HSE06 hybrid DFT predicts that a substitutional Zr impurity at the Hf site next to a substitutional W impurity at the Hf site in monoclinic hafnium oxide (charge 0, spin 1, about C1 symmetry, nucleus: Hf with 7 O at 2.04 to 2.25 Å, 3.41 Å from the atom with the most spin) (remark: hardly checked against measurements for such a metal; the isotropic part lacks core polarization) has a ¹⁷⁷Hf A-tensor eigenvalue of smallest magnitude of 7.85 MHz, a ¹⁷⁷Hf A-tensor eigenvalue of intermediate magnitude of 8.36 MHz and a principal component of A(¹⁷⁷Hf) with the largest absolute value of 8.97 MHz.

HSE06 hybrid DFT gives a substitutional P impurity at the Si site next to a substitutional La impurity at the Hf site in zircon-type hafnium silicate (charge +1, spin 1/2, about C2v symmetry, nucleus: Hf with 8 O at 2.08 to 2.34 Å, 2.15 Å from the atom with the most spin, mean of 2 alike) (remark: the isotropic part lacks core polarization) a ¹⁷⁷Hf A-tensor eigenvalue of smallest magnitude of -9.76 MHz, a ¹⁷⁷Hf A-tensor eigenvalue of intermediate magnitude of -17.0 MHz and a principal component of A(¹⁷⁷Hf) with the largest absolute value of -18.7 MHz.

HSE06 hybrid DFT gives a Na interstitial defect next to a substitutional Hf impurity at the Si site in low quartz (silica) (charge 0, spin 1/2, about C1 symmetry, nucleus: Hf with 4 O at 1.95 to 2.03 Å, part of the defect and with the most spin) (remark: hardly checked against measurements for such a metal; this charge is never the stable one; the orbital term is left out, and may be large; the isotropic part lacks core polarization) a ¹⁷⁷Hf A-tensor eigenvalue of smallest magnitude of 647 MHz, a ¹⁷⁷Hf A-tensor eigenvalue of intermediate magnitude of 653 MHz and a principal component of A(¹⁷⁷Hf) with the largest absolute value of 663 MHz.

HSE06 hybrid DFT predicts that an O vacancy defect next to a substitutional C impurity at the O site in ordered Hf₀.₅Zr₀.₅O₂ (space group Pc, no. 7) (polar orthorhombic phase, Hf and Zr in alternate (001) planes, charge -1, spin 1/2, on the O site with 1 Hf and 2 Zr at a mean 2.11 Å and the O site with 2 Hf and 2 Zr at a mean 2.19 Å, about C1 symmetry, nucleus: Hf with 6 O at 2.09 to 2.29 Å and 1 C at 2.15 Å, 6.35 Å from the atom with the most spin) (remark: this charge is never the stable one; the isotropic part lacks core polarization) has a ¹⁷⁷Hf A-tensor eigenvalue of smallest magnitude of 38.7 MHz, a ¹⁷⁷Hf A-tensor eigenvalue of intermediate magnitude of 39.8 MHz and a principal component of A(¹⁷⁷Hf) with the largest absolute value of 43.6 MHz.